Crystal, Symmetry, System, Functional, Remark, Gallium-69 contact hyperfine constant [MHz], ⁶⁹Ga anisotropic hyperfine parameter b (A∥ = a + 2b) [MHz]
wurtzite GaN, P63mc, "Li(Ga) center, charge -1, spin 1/2, about C3v symmetry, nucleus: Ga with 4 N at 1.93 to 1.96 Å, 1.94 Å from the atom with the most spin, mean of 3 alike", HSE06, the isotropic part lacks core polarization, -93.4, -0.38